| crystal | case | functional | remark | Ga 2p XPS binding energy shift vs. the mean over Ga atoms in the defect-free film [eV] |
|---|---|---|---|---|
| a-Ga₂O₃ | Ga atom (with a share of the trapped electrons; neighbours O at 1.87, 1.96 and 1.98 Å; nearest metal Ga at 2.68 Å; 1.61 Å from the defect) at an O vacancy (charge 0; the missing O was bonded to 3 Ga; nearest metals Ga at 1.6 Å, Ga at 1.8 Å, Ga at 2.1 Å, Ga at 3.1 Å and Ga at 3.3 Å) | r²SCAN ΔSCF | not checked against measurements; a learned potential made the glass | -0.88 |